With PBEsol, we obtain for the band of the O-C stretch of CH2 bonded to C and O (mixed with the C-C stretch of CH3 bonded to C; the 3rd highest in wavenumber of 3 such; one mode per cell) at the reacting site after the step O-H* + Hf(OEt)4 → O-Hf(OEt)3* + EtOH on alpha-cristobalite SiO2 (101) surface carrying 4.9 × 10¹⁴ single silanols/cm² (1.6 nm² supercell) (remark: such values missed their lab check in r2SCAN+rVV10; the product may have lower forms) a harmonic vibrational frequency of 1072 1/cm.